We ran PBEsol on K6PbGeSe6 in Cm, no. 8 and found that its GH is 8.81 GPa, its VRH-averaged elastic modulus E is 22.51 GPa, its maximum phonon frequency at Γ (simulation cell) is 288.4 cm⁻¹, its excess enthalpy over a mechanical mixture of C2/m K3GeSe3 and C2/m K3PbSe3 is -2.782 meV atom⁻¹, its Voigt-Reuss-Hill Poisson ratio ν_VRH is 0.278 and its speed of sound (longitudinal, polycrystalline) is 2.820 km s⁻¹. When K3PS3 in R3m, no. 160 is calculated with PBEsol, the GH is 9.50 GPa, the VRH-averaged elastic modulus E is 24.33 GPa, the elastic constant C11 is 26.71 GPa, the elastic constant C12 is 6.68 GPa and the elastic constant C13 is 14.96 GPa. When Sr3NiO4 in R-3c is calculated with rigid-ion Morse (force field), the GH is 35.52 GPa, the VRH-averaged elastic modulus E is 91.72 GPa, the elastic constant C11 is 128.1 GPa, the elastic constant C12 is 51.43 GPa, the elastic constant C13 is 43.21 GPa and the elastic constant C33 is 126.6 GPa. When InAlGa2Sb4 in Amm2, no. 38 is calculated with PBEsol, the GH is 26.03 GPa, the VRH-averaged elastic modulus E is 66.28 GPa, the Voigt-Reuss-Hill Poisson ratio ν_VRH is 0.273, the HV (empirical estimate) is 3.930 GPa, the speed of sound (longitudinal, polycrystalline) is 3.973 km s⁻¹ and the speed of sound (shear waves, polycrystal) is 2.219 km s⁻¹. When HfZr2PtS8 in C2/m is calculated with PBEsol, the GH is 24.91 GPa, the VRH-averaged elastic modulus E is 62.35 GPa, the Voigt-Reuss-Hill Poisson ratio ν_VRH is 0.252, the speed of sound (longitudinal, polycrystalline) is 3.771 km s⁻¹ and the speed of sound (shear waves, polycrystal) is 2.172 km s⁻¹. When Mg3Zn3S2Se2Te2 in P1 is calculated with MACE-MPA-0 (machine-learned potential), the GH is 19.45 GPa, the VRH-averaged elastic modulus E is 51.34 GPa, the maximum phonon frequency at Γ (simulation cell) is 320.1 cm⁻¹, the excess enthalpy over a mechanical mixture of Cm Zn3SSeTe and Cm Mg3SSeTe is 26.78 meV atom⁻¹, the Voigt-Reuss-Hill Poisson ratio ν_VRH is 0.320 and the speed of sound (longitudinal, polycrystalline) is 4.305 km s⁻¹. When LaZr3N4 in Pm-3m is calculated with PET-OMAD-S (machine-learned potential), the GH is 98.58 GPa, the VRH-averaged elastic modulus E is 253.9 GPa, the elastic constant C11 is 398.7 GPa, the elastic constant C12 is 100.1 GPa, the elastic constant C44 is 74.21 GPa and the Voigt-Reuss-Hill Poisson ratio ν_VRH is 0.288. When NbZn2Mg in P4/mmm, no. 123 is calculated with SevenNet-l3i5 (machine-learned potential), the GH is 38.56 GPa, the VRH-averaged elastic modulus E is 102.7 GPa, the elastic constant C11 is 143.1 GPa, the elastic constant C12 is 58.91 GPa, the elastic constant C13 is 97.71 GPa and the elastic constant C33 is 130.6 GPa. When Zr8FeNi3 in P422, no. 89 is calculated with EAM (force field), the GH is 36.33 GPa, the VRH-averaged elastic modulus E is 99.28 GPa, the maximum phonon frequency at Γ (simulation cell) is 263.5 cm⁻¹, the Voigt-Reuss-Hill Poisson ratio ν_VRH is 0.366, the speed of sound (longitudinal, polycrystalline) is 4.806 km s⁻¹ and the speed of sound (shear waves, polycrystal) is 2.208 km s⁻¹. We ran MACE-MPA-0 (machine-learned potential) on BaPd3Ga2 in P6/mmm and found that its GH is 34.72 GPa, its VRH-averaged elastic modulus E is 90.22 GPa, its elastic constant C11 is 110.3 GPa, its elastic constant C12 is 40.11 GPa, its elastic constant C13 is 62.51 GPa and its elastic constant C33 is 137.0 GPa. When SrRuSn3 in I4mm is calculated with PET-OMat-S (machine-learned potential) (remark: doubtful: the cell is unstable against strain in DFT), the GH is 17.29 GPa, the VRH-averaged elastic modulus E is 47.28 GPa, the elastic constant C11 is 85.43 GPa, the elastic constant C12 is 38.84 GPa, the elastic constant C13 is 51.22 GPa and the elastic constant C33 is 82.14 GPa. When CsK2Nb3O9 in P3m1, no. 156 is calculated with PBEsol, the GH is 28.10 GPa, the VRH-averaged elastic modulus E is 77.40 GPa, the maximum phonon frequency at Γ (simulation cell) is 846.3 cm⁻¹, the Voigt-Reuss-Hill Poisson ratio ν_VRH is 0.378, the speed of sound (longitudinal, polycrystalline) is 5.223 km s⁻¹ and the speed of sound (shear waves, polycrystal) is 2.317 km s⁻¹. We ran PET-OMat-S (machine-learned potential) on Zr2CSb in R-3m, no. 166 and found that its GH is 40.03 GPa, its VRH-averaged elastic modulus E is 108.4 GPa, its elastic constant C11 is 181.5 GPa, its elastic constant C12 is 92.97 GPa, its elastic constant C13 is 96.73 GPa and its elastic constant C33 is 175.5 GPa. We ran PBEsol on CuAgHgSiTe4 in I-4, no. 82 and found that its GH is 18.36 GPa, its VRH-averaged elastic modulus E is 49.31 GPa, its maximum phonon frequency at Γ (simulation cell) is 341.5 cm⁻¹, its excess enthalpy over a mechanical mixture of I-42m Cu2HgSiTe4 and I-42m Ag2HgSiTe4 is -0.527 meV atom⁻¹, its Voigt-Reuss-Hill Poisson ratio ν_VRH is 0.343 and its speed of sound (longitudinal, polycrystalline) is 3.427 km s⁻¹. When InGaAlN3 in P3m1, no. 156 is calculated with PET-OMat-S (machine-learned potential), the GH is 85.98 GPa, the VRH-averaged elastic modulus E is 217.2 GPa, the elastic constant C11 is 280.0 GPa, the elastic constant C12 is 87.38 GPa, the elastic constant C13 is 74.05 GPa and the elastic constant C33 is 346.5 GPa. When LaYRuPd in F-43m, no. 216 is calculated with PET-OMat-S (machine-learned potential), the GH is 19.09 GPa, the VRH-averaged elastic modulus E is 53.35 GPa, the elastic constant C11 is 119.0 GPa, the elastic constant C12 is 69.90 GPa, the elastic constant C44 is 16.13 GPa and the Voigt-Reuss-Hill Poisson ratio ν_VRH is 0.397. When K3Ag3P2 in R-3m, no. 166 is calculated with MACE-MPA-0 (machine-learned potential), the GH is 8.15 GPa, the VRH-averaged elastic modulus E is 21.92 GPa, the elastic constant C11 is 38.82 GPa, the elastic constant C12 is 11.71 GPa, the elastic constant C13 is 16.47 GPa and the elastic constant C33 is 48.96 GPa. When BaIrNiAs2 in I-4m2, no. 119 is calculated with SevenNet-0 (machine-learned potential), the GH is 18.01 GPa, the VRH-averaged elastic modulus E is 49.36 GPa, the elastic constant C11 is 111.6 GPa, the elastic constant C12 is 45.81 GPa, the elastic constant C13 is 50.80 GPa and the elastic constant C33 is 68.16 GPa. When CsO4I in F-43m is calculated with PBEsol, the GH is 3.99 GPa, the VRH-averaged elastic modulus E is 10.53 GPa, the elastic constant C11 is 15.80 GPa, the elastic constant C12 is 6.75 GPa and the elastic constant C44 is 3.67 GPa. When VNb2W3 in P4/mmm, no. 123 is calculated with PET-MAD-S 1.6 (machine-learned potential), the GH is 65.39 GPa, the VRH-averaged elastic modulus E is 175.3 GPa, the elastic constant C11 is 273.4 GPa, the elastic constant C12 is 136.6 GPa, the elastic constant C13 is 138.7 GPa and the elastic constant C33 is 277.0 GPa. When KMg4P3 in P4/mmm is calculated with AM05, the GH is 12.27 GPa, the VRH-averaged elastic modulus E is 32.25 GPa, the elastic constant C11 is 91.38 GPa, the elastic constant C12 is 14.99 GPa and the elastic constant C13 is 6.45 GPa. We ran PET-MAD-S 1.6 (machine-learned potential) on Sn2Si2Ge3C in Cmm2 and found that its GH is 41.42 GPa, its VRH-averaged elastic modulus E is 106.1 GPa, its maximum phonon frequency at Γ (simulation cell) is 574.4 cm⁻¹, its excess enthalpy over a mechanical mixture of Cmm2 Sn2Si5C and Cmm2 Sn2Ge5C is -34.06 meV atom⁻¹, its Voigt-Reuss-Hill Poisson ratio ν_VRH is 0.280 and its HV (empirical estimate) is 6.254 GPa. When LiYTe2 in P-3m1, no. 164 is calculated with PET-OMat-S (machine-learned potential), the GH is 19.88 GPa, the VRH-averaged elastic modulus E is 48.71 GPa, the elastic constant C11 is 65.16 GPa, the elastic constant C12 is 18.52 GPa, the elastic constant C13 is 11.84 GPa and the elastic constant C33 is 53.34 GPa. We ran MACE-MPA-0 (machine-learned potential) on RuNi4Al5 in P4/mmm, no. 123 and found that its GH is 82.55 GPa, its VRH-averaged elastic modulus E is 213.7 GPa, its elastic constant C11 is 242.4 GPa, its elastic constant C12 is 142.1 GPa, its elastic constant C13 is 133.5 GPa and its elastic constant C33 is 254.5 GPa. We ran PET-MAD-S 1.6 (machine-learned potential) on Sc2As in P4/nmm, no. 129 and found that its GH is 51.23 GPa, its VRH-averaged elastic modulus E is 125.7 GPa, its elastic constant C11 is 120.5 GPa, its elastic constant C12 is 53.96 GPa, its elastic constant C13 is 38.43 GPa and its elastic constant C33 is 197.1 GPa. We ran EAM (force field) on AlNi3Pt4 in I4/mmm, no. 139 and found that its GH is 57.02 GPa, its VRH-averaged elastic modulus E is 156.5 GPa, its maximum phonon frequency at Γ (simulation cell) is 324.8 cm⁻¹, its Voigt-Reuss-Hill Poisson ratio ν_VRH is 0.372, its speed of sound (longitudinal, polycrystalline) is 4.267 km s⁻¹ and its speed of sound (shear waves, polycrystal) is 1.925 km s⁻¹. We ran MACE-MPA-0 (machine-learned potential) on Al5InSbAs5 in Cm, no. 8 and found that its GH is 18.80 GPa, its VRH-averaged elastic modulus E is 50.32 GPa, its maximum phonon frequency at Γ (simulation cell) is 317.0 cm⁻¹, its excess enthalpy over a mechanical mixture of Cm In6SbAs5 and Cm Al6SbAs5 is 19.95 meV atom⁻¹, its Voigt-Reuss-Hill Poisson ratio ν_VRH is 0.338 and its HV (empirical estimate) is 2.839 GPa. We ran PET-OMat-S (machine-learned potential) on SrAg4P2 in R-3m, no. 166 and found that its GH is 21.74 GPa, its VRH-averaged elastic modulus E is 58.80 GPa, its elastic constant C11 is 117.2 GPa, its elastic constant C12 is 63.66 GPa, its elastic constant C13 is 37.19 GPa and its elastic constant C33 is 96.93 GPa. When K2NbRuO6 in Fm-3m, no. 225 is calculated with MACE-MPA-0 (machine-learned potential), the GH is 82.08 GPa, the VRH-averaged elastic modulus E is 209.7 GPa, the elastic constant C11 is 308.7 GPa, the elastic constant C12 is 80.85 GPa, the elastic constant C44 is 65.76 GPa and the Voigt-Reuss-Hill Poisson ratio ν_VRH is 0.277. When CsZnAs in P-6m2, no. 187 is calculated with MACE-MPA-0 (machine-learned potential), the GH is 16.21 GPa, the VRH-averaged elastic modulus E is 40.08 GPa, the elastic constant C11 is 71.51 GPa, the elastic constant C12 is 25.27 GPa, the elastic constant C13 is 7.14 GPa and the elastic constant C33 is 31.60 GPa. We ran SevenNet-0 (machine-learned potential) on HfTi2Ru3Fe3Ge3 in Imm2, no. 44 and found that its GH is 22.94 GPa, its VRH-averaged elastic modulus E is 66.00 GPa, its maximum phonon frequency at Γ (simulation cell) is 234.4 cm⁻¹, its excess enthalpy over a mechanical mixture of F-43m TiRuFeGe and F-43m HfRuFeGe is -5.827 meV atom⁻¹, its Voigt-Reuss-Hill Poisson ratio ν_VRH is 0.439 and its speed of sound (longitudinal, polycrystalline) is 4.643 km s⁻¹. When CaMnSiCO6 in R3, no. 146 is calculated with PBEsol, the GH is 29.09 GPa, the VRH-averaged elastic modulus E is 78.50 GPa, the maximum phonon frequency at Γ (simulation cell) is 1354 cm⁻¹, the maximum local spin moment is 4.276 Bohr magnetons, the excess enthalpy over a mechanical mixture of R-3 CaMnC2O6 and R-3 CaMnSi2O6 is 30.78 meV atom⁻¹ and the Voigt-Reuss-Hill Poisson ratio ν_VRH is 0.349.